* Al2Sc (Fd-3m), free-standing 0.46 nm diameter [110] nanowire, modeled as a periodic Al3Sc2 cell of 5 atoms: RPBE on rescaled r²SCAN geometries (remark: not checked against measurements) formation energy per atom relative to the bulk compound at 0 K (chemical potential of excess atoms taken from scandium metal) 1.444 eV per atom, E_excess/A_nominal at 0 K (surplus atoms vs. metallic Sc) 1.45 J/m2
* osmium monosilicide (OsSi) (Pm-3m), free-standing 1.18 nm diameter [110] nanowire, modeled as a periodic Os18Si18 cell of 36 atoms: r2SCAN meta-GGA (remark: not checked against measurements; magnetic here, unlike the bulk, perhaps spuriously) E − E_bulk per atom at 0 K 0.683 eV per atom, excess energy normalized by the nominal surface area at 0 K 2.55 J/m2
* cobalt monosilicide (CoSi) (P213), free-standing 1.77 nm thick (111) film, asymmetric slab of 28 atomic layers, Co-terminated top surface cut 0.71 Å above the next Si layer: PBEsol on rescaled r²SCAN geometries (remark: not checked against measurements) E − E_bulk per atom at 0 K 0.201 eV per atom, excess energy normalized by the nominal surface area at 0 K 2.71 J/m2
* diplatinum silicide (Pt2Si) (I4/mmm), free-standing 0.45 nm diameter [100] nanowire, modeled as a periodic Pt2Si2 cell of 4 atoms: RPBE on rescaled r²SCAN geometries (remark: not checked against measurements) excess energy with respect to bulk at 0 K with diamond-cubic silicon as the reference for surplus atoms 0.964 eV per atom, excess energy per unit nominal surface area at 0 K with diamond-structure silicon as the reference for surplus atoms 1.09 J/m2
* OsAl (Pm-3m), free-standing 0.99 nm diameter [110] nanowire, modeled as a periodic Al12Os12 cell of 24 atoms: PBEsol on rescaled r²SCAN geometries (remark: not checked against measurements; partly reconstructed from the ideal cut) E − E_bulk per atom at 0 K 0.947 eV per atom, excess energy normalized by the nominal surface area at 0 K 2.78 J/m2
* Ti (P63/mmc), free-standing 0.76 nm thick (10-10) film, 6 atomic layers, both faces Ti-terminated and cut 0.85 Å above the next layer: PBEsol on rescaled r²SCAN geometries (remark: not checked against measurements; the relaxation wasn't fully converged) E − E_bulk per atom at 0 K 0.610 eV per atom, excess energy normalized by the nominal surface area at 0 K 2.20 J/m2
* triniobium aluminide (Nb3Al) (Pm-3n), free-standing 0.58 nm diameter [110] nanowire, modeled as a periodic Al3Nb8 cell of 11 atoms: PBEsol on rescaled r²SCAN geometries (remark: not checked against measurements; partly reconstructed from the ideal cut) formation energy per atom relative to the bulk compound at 0 K (chemical potential of excess atoms taken from aluminum metal) 1.790 eV per atom, E_excess/A_nominal at 0 K (surplus atoms vs. metallic Al) 2.39 J/m2
* Pd2Al3 (P-3m1), free-standing 1.05 nm thick (11-20) film, 5 atomic layers: RPBE on rescaled r²SCAN geometries (remark: not checked against measurements) E − E_bulk per atom at 0 K 0.229 eV per atom, excess energy normalized by the nominal surface area at 0 K 1.18 J/m2
* titanium disilicide (TiSi2) (Cmcm), free-standing 1.14 nm thick (110) film, 20 atomic planes, both surfaces truncated at the Si plane 0.40 Å above the next Si plane: PBEsol on rescaled r²SCAN geometries (remark: not checked against measurements) excess energy with respect to bulk at 0 K with diamond-cubic silicon as the reference for surplus atoms 0.289 eV per atom, excess energy per unit nominal surface area at 0 K with diamond-structure silicon as the reference for surplus atoms 1.88 J/m2
* Ni2Al3 (P-3m1), free-standing 0.42 nm diameter [0001] nanowire, modeled as a periodic Al3Ni2 cell of 5 atoms: r2SCAN meta-GGA (remark: not checked against measurements; magnetic here, unlike the bulk, perhaps spuriously) E − E_bulk per atom at 0 K 1.685 eV per atom, excess energy normalized by the nominal surface area at 0 K 2.10 J/m2
* Cu3Al (Pmmn), free-standing 1.26 nm thick (100) film, a shorter than b, 6 atomic layers: RPBE on rescaled r²SCAN geometries (remark: not checked against measurements) E − E_bulk per atom at 0 K 0.139 eV per atom, excess energy normalized by the nominal surface area at 0 K 1.11 J/m2
* NbSi2 (P6222), free-standing 0.79 nm thick (10-10) film, 11 atomic layers, both faces Si-terminated and cut 0.66 Å above the next Si layer: RPBE on rescaled r²SCAN geometries (remark: not checked against measurements) excess energy with respect to bulk at 0 K with diamond-cubic silicon as the reference for surplus atoms 0.406 eV per atom, excess energy per unit nominal surface area at 0 K with diamond-structure silicon as the reference for surplus atoms 1.72 J/m2
* ruthenium monosilicide (RuSi) (Pm-3m), free-standing 1.44 nm thick (110) film, 7-layer slab: r2SCAN meta-GGA (remark: not checked against measurements) E − E_bulk per atom at 0 K 0.180 eV per atom, excess energy normalized by the nominal surface area at 0 K 1.68 J/m2
* Mo3Al (Pm-3n), free-standing 0.56 nm diameter [100] nanowire, modeled as a periodic Al2Mo6 cell of 8 atoms: RPBE on rescaled r²SCAN geometries (remark: not checked against measurements) E − E_bulk per atom at 0 K 1.739 eV per atom, excess energy normalized by the nominal surface area at 0 K 2.53 J/m2
* tantalum monocarbide (TaC) (Fm-3m), free-standing 0.61 nm diameter [111] nanowire, modeled as a periodic Ta10C10 cell of 20 atoms: RPBE on rescaled r²SCAN geometries (remark: not checked against measurements) E − E_bulk per atom at 0 K 1.488 eV per atom, excess energy normalized by the nominal surface area at 0 K 3.20 J/m2
* Os2Al3 (I4/mmm), free-standing 2.83 nm thick (001) film, 20 atomic planes, both surfaces ending in Al 1.26 Å above the adjacent Os plane as cut: r2SCAN meta-GGA (remark: not checked against measurements) E − E_bulk per atom at 0 K 0.094 eV per atom, excess energy normalized by the nominal surface area at 0 K 1.57 J/m2
* cobalt metal (Co) (Fm-3m), free-standing 1.27 nm diameter [110] nanowire, periodic cell containing 30 atoms: RPBE on rescaled PBEsol geometries (remark: not checked against measurements) E − E_bulk per atom at 0 K 0.455 eV per atom, excess energy normalized by the nominal surface area at 0 K 2.13 J/m2
* Pt2Al3 (P-3m1), free-standing 0.58 nm diameter [2-1-10] nanowire, modeled as a periodic Al4Pt3 cell of 7 atoms: RPBE on rescaled r²SCAN geometries (remark: not checked against measurements) formation energy per atom relative to the bulk compound at 0 K (chemical potential of excess atoms taken from platinum metal) 1.015 eV per atom, E_excess/A_nominal at 0 K (surplus atoms vs. metallic Pt) 1.44 J/m2
* tantalum heminitride (Ta2N) (P-3m1), free-standing 0.98 nm thick (0001) film, 6 atomic planes, both surfaces ending in Ta 1.26 Å above the adjacent N plane as cut: PBEsol on rescaled r²SCAN geometries (remark: not checked against measurements) E − E_bulk per atom at 0 K 0.546 eV per atom, excess energy normalized by the nominal surface area at 0 K 3.23 J/m2
* tantalum monoarsenide (TaAs) (I41md), free-standing 1.86 nm diameter [100] nanowire, modeled as a periodic Ta27As27 cell of 54 atoms: RPBE on rescaled r²SCAN geometries (remark: not checked against measurements; partly reconstructed from the ideal cut) E − E_bulk per atom at 0 K 0.450 eV per atom, excess energy normalized by the nominal surface area at 0 K 1.89 J/m2
* zirconium mononitride (ZrN) (Fm-3m), free-standing 2.98 nm thick (100) film, 13-layer slab: RPBE on rescaled r²SCAN geometries (remark: not checked against measurements) E − E_bulk per atom at 0 K 0.059 eV per atom, excess energy normalized by the nominal surface area at 0 K 1.16 J/m2
* Al3Ir (P63/mmc), free-standing 0.92 nm diameter [10-10] nanowire, 32 atoms per repeat, as Al24Ir8: PBEsol on rescaled r²SCAN geometries (remark: not checked against measurements; partly reconstructed from the ideal cut) E − E_bulk per atom at 0 K 0.746 eV per atom, excess energy normalized by the nominal surface area at 0 K 1.80 J/m2
* hafnium disilicide (HfSi2) (Cmcm), free-standing 0.58 nm diameter [100] nanowire, modeled as a periodic Hf2Si4 cell of 6 atoms: r2SCAN meta-GGA (remark: not checked against measurements; magnetic here, unlike the bulk, perhaps spuriously) E − E_bulk per atom at 0 K 1.557 eV per atom, excess energy normalized by the nominal surface area at 0 K 2.24 J/m2
* palladium monosilicide (PdSi) (Pnma), free-standing 0.97 nm diameter [100] nanowire, modeled as a periodic Pd14Si14 cell of 28 atoms: RPBE on rescaled r²SCAN geometries (remark: not checked against measurements; partly reconstructed from the ideal cut) E − E_bulk per atom at 0 K 0.391 eV per atom, excess energy normalized by the nominal surface area at 0 K 1.00 J/m2